compound; case; functional; result
first intermediate in the aqueous cleavage of the Si-Cl bond of SiCl2(OH)-Cl by water; "3 further explicit waters, in pure water, associative path; at this point: adduct"; ωB97M-V/SMD//B3LYP-D4; "Si(central)–Cl(leaving) Wiberg index 0.79; IAO net charge q(Si) of the central atom 1.44 e; leaving Cl atom charge (IAO) -0.39 e"
intermediate in the aqueous cleavage of the Si-Cl bond of Si(SiH3)3-Cl (a cluster model of silicon after a halogen's etch) by water (helped by H3PO4); "3 further explicit waters, etchant at 1 mol/L, associative path; at this point: adduct"; ωB97M-V/SMD//B3LYP-D4; "Si(central)–Cl(leaving) Wiberg index 0.35; IAO net charge q(Si) of the central atom 0.33 e; leaving Cl atom charge (IAO) -0.64 e; Si-O WBO (newly formed bond) 0.40"
the first transition state in the aqueous cleavage of the Si-Cl bond of Si(OSiH3)(OH)2-Cl (a cluster model of SiO2 with leftover Cl) by acid hydrolysis with H3O⁺; "3 further explicit waters, etchant at 1 mol/L, associative path; at this point: Si-O forms"; ωB97M-V/SMD//B3LYP-D4; "Si(central)–Cl(leaving) Wiberg index 0.74; IAO net charge q(Si) of the central atom 1.77 e; leaving Cl atom charge (IAO) -0.44 e; WBI of the forming Si–O bond 0.21"
the second transition state in the aqueous cleavage of the Si-Cl bond of SiH(SiH3)2-Cl (a cluster model of silicon after a halogen's etch) by HF; "3 further explicit waters, etchant at 1 mol/L, associative path; at this point: Si-Cl breaks and H transfer"; ωB97M-V/SMD//B3LYP-D4; "Si(central)–Cl(leaving) Wiberg index 0.20; IAO net charge q(Si) of the central atom 0.65 e; leaving Cl atom charge (IAO) -0.68 e"
the transition state in the aqueous cleavage of the Si-Cl bond of Si(OSiH3)2(OH)-Cl (a cluster model of SiO2 with leftover Cl) by HF2⁻; "3 further explicit waters, etchant at 1 mol/L, direct path with no adduct; at this point: Si-F forms and Si-Cl breaks"; ωB97M-V/SMD//B3LYP-D4; "Si(central)–Cl(leaving) Wiberg index 0.68; IAO net charge q(Si) of the central atom 1.77 e; leaving Cl atom charge (IAO) -0.47 e; WBI of the forming Si–F bond 0.18"
transition state in the aqueous cleavage of the Si-Cl bond of Si(OSiH3)3-Cl (a cluster model of SiO2 with leftover Cl) by OH⁻; "3 further explicit waters, etchant at 1 mol/L, direct path with no adduct; at this point: Si-O forms and Si-Cl breaks"; ωB97M-V/SMD//B3LYP-D4; "Si(central)–Cl(leaving) Wiberg index 0.76; IAO net charge q(Si) of the central atom 1.77 e; leaving Cl atom charge (IAO) -0.42 e; WBI of the forming Si–O bond 0.12"
intermediate in the aqueous cleavage of the Si-Cl bond of SiCl3-Cl by OH⁻; "3 further explicit waters, etchant at 1 mol/L, associative path; at this point: adduct"; ωB97M-V/SMD//B3LYP-D4; "Si(central)–Cl(leaving) Wiberg index 0.60; IAO net charge q(Si) of the central atom 1.31 e; leaving Cl atom charge (IAO) -0.53 e; Si-O WBO (newly formed bond) 0.75"
intermediate in the aqueous cleavage of the Si-Cl bond of Si(OSiH3)(OH)2-Cl (a cluster model of SiO2 with leftover Cl) by HF; "3 further explicit waters, etchant at 1 mol/L, associative path; at this point: adduct"; ωB97M-V/SMD//B3LYP-D4; "Si(central)–Cl(leaving) Wiberg index 0.45; IAO net charge q(Si) of the central atom 1.84 e; leaving Cl atom charge (IAO) -0.61 e; Si-F WBO (newly formed bond) 0.50"
Si(OSiH3)(OH)2-Cl in water; prior to attack on the bond marked by the dash; ωB97M-V/SMD//B3LYP-D4; "Si(central)–Cl(leaving) Wiberg index 0.83; IAO net charge q(Si) of the central atom 1.81 e; leaving Cl atom charge (IAO) -0.38 e; HOMO energy -11.325 eV; E_LUMO (possibly a diffuse state) 0.578 eV"
intermediate in the aqueous cleavage of the Si-Cl bond of Si(SiH3)3-Cl (a cluster model of silicon after a halogen's etch) by F⁻; "1 further explicit water, etchant at 1 mol/L, associative path; at this point: adduct"; ωB97M-V/SMD//B3LYP-D4; "Si(central)–Cl(leaving) Wiberg index 0.24; IAO net charge q(Si) of the central atom 0.47 e; leaving Cl atom charge (IAO) -0.71 e; Si-F WBO (newly formed bond) 0.47"
the second transition state in the aqueous cleavage of the Si-Cl bond of SiCl(OH)2-Cl by F⁻; "3 further explicit waters, etchant at 1 mol/L, associative path; at this point: Si-Cl breaks"; ωB97M-V/SMD//B3LYP-D4; "Si(central)–Cl(leaving) Wiberg index 0.37; IAO net charge q(Si) of the central atom 1.74 e; leaving Cl atom charge (IAO) -0.70 e"
transition state in the aqueous cleavage of the Si-Cl bond of SiCl(OH)2-Cl by OH⁻; "3 further explicit waters, etchant at 1 mol/L, direct path with no adduct; at this point: Si-O forms, Si-Cl breaks and 3 H transfers"; ωB97M-V/SMD//B3LYP-D4; "Si(central)–Cl(leaving) Wiberg index 0.62; IAO net charge q(Si) of the central atom 1.57 e; leaving Cl atom charge (IAO) -0.52 e; WBI of the forming Si–O bond 0.22"
intermediate in the aqueous cleavage of the Si-Cl bond of SiH(SiH3)2-Cl (a cluster model of silicon after a halogen's etch) by HF; "3 further explicit waters, etchant at 1 mol/L, associative path; at this point: adduct"; ωB97M-V/SMD//B3LYP-D4; "Si(central)–Cl(leaving) Wiberg index 0.23; IAO net charge q(Si) of the central atom 0.64 e; leaving Cl atom charge (IAO) -0.69 e; Si-F WBO (newly formed bond) 0.48"
intermediate in the aqueous cleavage of the Si-Cl bond of SiCl(OH)2-Cl by water (helped by HF); "3 further explicit waters, etchant at 1 mol/L, associative path; at this point: adduct"; ωB97M-V/SMD//B3LYP-D4; "Si(central)–Cl(leaving) Wiberg index 0.58; IAO net charge q(Si) of the central atom 1.62 e; leaving Cl atom charge (IAO) -0.55 e"
first transition state in the aqueous cleavage of the Si-Cl bond of SiH3-Cl by HF; "3 further explicit waters, etchant at 1 mol/L, associative path; at this point: Si-F forms and 2 H transfers"; ωB97M-V/SMD//B3LYP-D4; "Si(central)–Cl(leaving) Wiberg index 0.75; IAO net charge q(Si) of the central atom 0.82 e; leaving Cl atom charge (IAO) -0.45 e; WBI of the forming Si–F bond 0.13"
intermediate in the aqueous cleavage of the Si-Cl bond of SiH3-Cl by water (helped by HF); "3 further explicit waters, etchant at 1 mol/L, associative path; at this point: adduct"; ωB97M-V/SMD//B3LYP-D4; "Si(central)–Cl(leaving) Wiberg index 0.58; IAO net charge q(Si) of the central atom 0.85 e; leaving Cl atom charge (IAO) -0.58 e; Si-O WBO (newly formed bond) 0.33"
intermediate in the aqueous cleavage of the Si-Cl bond of SiCl(OH)2-Cl by HF; "3 further explicit waters, etchant at 1 mol/L, associative path; at this point: adduct"; ωB97M-V/SMD//B3LYP-D4; "Si(central)–Cl(leaving) Wiberg index 0.82; IAO net charge q(Si) of the central atom 1.70 e; leaving Cl atom charge (IAO) -0.39 e; Si-F WBO (newly formed bond) 0.53"
the first transition state in the aqueous cleavage of the Si-Cl bond of SiCl3-Cl by acid hydrolysis with H3O⁺; "3 further explicit waters, etchant at 1 mol/L, associative path; at this point: Si-O forms"; ωB97M-V/SMD//B3LYP-D4; "Si(central)–Cl(leaving) Wiberg index 0.86; IAO net charge q(Si) of the central atom 1.19 e; leaving Cl atom charge (IAO) -0.32 e; WBI of the forming Si–O bond 0.23"
fourth transition state in the aqueous cleavage of the Si-Cl bond of SiCl3-Cl by water (helped by HF); "3 further explicit waters, etchant at 1 mol/L, associative path; at this point: Si-Cl breaks"; ωB97M-V/SMD//B3LYP-D4; "Si(central)–Cl(leaving) Wiberg index 0.41; IAO net charge q(Si) of the central atom 1.31 e; leaving Cl atom charge (IAO) -0.59 e"